Q: What does r2SCAN+rVV10 give for antimony replacing indium in 3R-silver indium oxide (1 in 7)?
A: The substitutional energy is 2.0 eV.

Q: What does r2SCAN meta-GGA give for Te substituting for Bi (next to 4 Bi and 4 La) in LaGaBi2 (space group P6/mmm) (1 in 24)?
A: The substitutional energy is -0.7 eV.

Q: What does mBEEF give for tin replacing aluminum in manganese aluminum silicide MnAl2Si (space group P63/mmc) (1 in 16) (remark: doubtful: it includes the strain energy of another functional's geometry)?
A: The substitutional energy is 1.1 eV.

Task: estimate the BEEF-vdW result for arsenic replacing tellurium (next to 3 Ti) in titanium platinum telluride TiPtTe4 (space group P-3m1) (1 in 16).
Answer: substitutional energy 0.5 eV

Q: What does r2SCAN meta-GGA give for mercury replacing scandium (site 1 of 4) in ordered Sc2Hf0.5Ti0.5O5 (space group Cm) (1 in 12)?
A: The substitutional energy is 10.9 eV.

Task: estimate the DFT-LDA result for Ra substituting for Fr in FrScSe2 (space group P63/mmc) (1 in 8) (remark: doubtful: it includes the strain energy of another functional's geometry).
Answer: substitutional energy -0.5 eV

Q: What does WC give for indium replacing zinc in Ta4ZnC2P (space group P-6m2) (1 in 4) (remark: doubtful: it includes the strain energy of another functional's geometry)?
A: The substitutional energy is -0.2 eV.

Task: estimate the r2SCAN meta-GGA result for bromine replacing sulfur in 1T-titanium disulfide (1 in 18) (remark: doubtful: it includes the strain energy of another functional's geometry).
Answer: substitutional energy -0.4 eV

Q: What does HSE06 hybrid DFT give for hafnium replacing strontium in Ba-Sr-In compound Ba3Sr2In4 (space group P-3m1) (1 in 8) (remark: doubtful: it includes the strain energy of another functional's geometry)?
A: The substitutional energy is 1.7 eV.

Q: What does HSE06+D3(BJ) give for arsenic replacing sulfur (site 2 of 3) in ordered ZrS1.5Te0.5 (space group C2/m) (1 in 18) (remark: doubtful: it includes the strain energy of another functional's geometry)?
A: The substitutional energy is 2.4 eV.

Task: estimate the r2SCAN meta-GGA result for scandium replacing tin in lanthanum stannate (space group Fd-3m) (1 in 8).
Answer: substitutional energy -2.4 eV

Q: What does r2SCAN+SOC give for lithium replacing zinc in Ti-Zn-In compound TiZnIn2 (space group P4/mmm) (1 in 8) (remark: doubtful: it includes the strain energy of another functional's geometry)?
A: The substitutional energy is -0.6 eV.

Task: estimate the r2SCAN+SOC result for niobium replacing tantalum in tantalum molybdenum nitride TaMoN (space group P4/nmm) (1 in 8) (remark: doubtful: it includes the strain energy of another functional's geometry).
Answer: substitutional energy -0.1 eV

Q: What does MACE-MPA-0 (machine-learned potential) give for aluminum replacing copper in spinel copper thiochromite (1 in 4)?
A: The substitutional energy is -2.0 eV.

Q: What does HSE06 hybrid DFT give for zinc replacing tin in Ti-Ru-Ir-Sn compound TiRuIrSn (space group I-4m2) (1 in 8)?
A: The substitutional energy is -0.1 eV.

Q: What does PET-OMAD-S (machine-learned potential) give for Li substituting for Sn in SnC (space group R-3m) (1 in 14)?
A: The substitutional energy is 0.0 eV.